First-principles data

Calculations on Pb2Ca6NCl [Fm-3m] with r2SCAN+rVV10 yield a conduction-band effective mass of 0.14 m0.
Calculations on La3YO6 [Ia-3] with DFT (r2SCAN) yield a conduction-band effective mass of 0.69 m0.
With r2SCAN+rVV10, we obtain for KFrAt2 [R-3m] a conduction-band effective mass of 0.28 m0.
With DFT (r2SCAN), we obtain for Ru2Pr2O7 [Fd-3m] a conduction-band effective mass of 1.40 m0.
Calculations on UTlCl6 [C2/m] with r2SCAN+U yield a conduction-band effective mass of 12.00 m0.
With r2SCAN+U+rVV10, we obtain for CrNaBr4 [C2/m] a conduction-band effective mass of 2.00 m0.
Calculations on TlRb4F5 [I4] with DFT (r2SCAN) yield a conduction-band effective mass of 1.10 m0.
Calculations on HfU2Tl2Se6 [C2/m] with r2SCAN+rVV10 yield a conduction-band effective mass of 0.42 m0.